* trigonal AlIn₂N₃ in P-3m1, no. 164, tin substituting for indium (Sn_{In}) (site 1 of 2), 6.25% Sn: GGA-PBEsol a-axis length 3.148 Å, lattice constant c 15.60 Å, mean dopant-site bond length (CN = 6) 2.256 Å, volumetric strain based on volume per atom 0.757 %
* tetragonal silicon disulfide, (110) facet, 10.0 Å film: PBEsol+D3(BJ) (remark: doubtful: it includes the strain energy of another functional's geometry) E_surf 0.8 J/m2
* monoclinic Ga₃In₃S₂Se₄ in Cm, no. 8: PBE+D3(BJ) average layer spacing d_avg 8.074 Å
* rhombohedral Al₂GaIn₂P₅ in R3m, no. 160, (11-20) facet, 4.0 Å film: GGA-PBEsol E_vac − E_CBM 3.8 eV
* K2NiF4-type Ba₂S₄Zr, (100) facet, 9.9 Å film: HSE06@PBE E_vac − E_CBM 2.8 eV
* tetragonal ordered ZnSe₀.₈Te₀.₂ in I-4m2, no. 119, antimony substituting for zinc (Sb_{Zn}) (site 1 of 3), 20% Sb: HSEsol (remark: doubtful: the step to a band edge, which was taken from another method's bands, may not hold here) calculated gap between the highest occupied and lowest unoccupied levels 0.000 eV
* monoclinic Al₄InN₆Sc in Cm, no. 8: GGA-PBEsol calculated VBM–CBM gap 2.7 eV
* Li2PdO2 in Immm, neutral Pd vacancy, 45-atom cell: r²SCAN (remark: doubtful: the moment doesn't fit the electron count, so bands are partly filled on this k-mesh) net spin magnetisation per cell 1.801 Bohr magnetons, largest local spin magnetic moment μ_spin 0.286 Bohr magnetons